DFT results

an adlayer of SiH3 on the Si termination of MnP-type RhSi(011) in the b < a < c setting (slab area 1.58 × 10⁻¹⁴ cm² per cell) was studied in rev-vdW-DF2 (remark: not checked against measurements), where its average formation energy per adsorbate at a coverage of 2.5 nm⁻², relative to gas-phase SiH4 and H2 equals -1.12 eV, its average formation energy per adsorbate at a coverage of 3.8 nm⁻², relative to gas-phase SiH4 and H2 equals -1.03 eV, its average formation energy per adsorbate at a coverage of 5.1 nm⁻², relative to gas-phase SiH4 and H2 equals -0.95 eV, its average formation energy per adsorbate at a coverage of 6.3 nm⁻², relative to gas-phase SiH4 and H2 equals -0.83 eV, its average formation energy per adsorbate at a coverage of 7.6 nm⁻², relative to gas-phase SiH4 and H2 equals -0.71 eV and its average formation energy per adsorbate at a coverage of 10.1 nm⁻², relative to gas-phase SiH4 and H2 equals -0.46 eV.